Calculated properties

crystal  symmetry  system  theory  remark  activation energy for Sc-vacancy-mediated diffusion at equilibrium under Sc-rich conditions, referenced to the most stable site [eV]  Al-rich equilibrium activation enthalpy of diffusion via V_Sc, with its most stable site as the zero of energy [eV]
ScAl  Pm$\bar{3}$m  Be impurity, chemical potentials bounded by the elemental phases or spontaneous vacancy formation, competing compounds not considered  RPBE on r²SCAN geometries  the same calculation in r2SCAN missed its lab check; may not be converged with the cell's size; this route is in doubt  3.96  1.44